## amorphous InGaZnO4 of low density (4.75 g/cm³), metal with the most spin at an O vacancy (charge +1)
r2SCAN meta-GGA results
remark: not checked against measurements; a learned potential made the glass; this method's Ga and In couplings were 30 to 70% too small in two measured radicals; the isotropic part lacks core polarization; such forms are almost never the stable ones; some sites may ionize in a larger cell
isotropic ¹¹⁵In hyperfine coupling (mean over 20 sites where that is In): 3301 MHz
minimum isotropic ¹¹⁵In hyperfine coupling constant among 20 sites where that atom is In: 1511 MHz
Fermi-contact term of the ¹¹⁵In hyperfine interaction (highest value among 20 sites where that atom is In): 6658 MHz
scatter (1σ) of the isotropic ¹¹⁵In hyperfine coupling (over 20 sites where that is In): 1427 MHz
isotropic ¹¹⁵In hyperfine coupling (mean over the 6 sites where it's bonded to 3 O): 4107 MHz
isotropic ¹¹⁵In hyperfine coupling (mean over the 12 sites where it's bonded to 4 O): 2877 MHz